Computed values

Calculations on 3C-SiC (F-43m) with PBE+D3 yield an energy relative to the P63mc structure of 0.36 meV/atom.